Simulation summary

PBEsol+SOC run on VPtAl in P63/mmc, spins ferromagnetic finished: electronic DOS in a window of about ±0.4 eV centered on the Fermi energy = 1.072 states/eV per atom, highest atom-resolved orbital moment mL in absolute value = 0.009 Bohr magnetons
HSE06+BSE run on SrMoO4 in I4/mcm finished: binding energy of the lowest Q = 0 exciton = 1.512 eV, spectral position of the lowest-energy bright exciton = 3.423 eV, n_BSE(589 nm) = 2.016; vs experiment: SrMoO4 (scheelite, I41/a): refractive index = 1.94 (single crystal)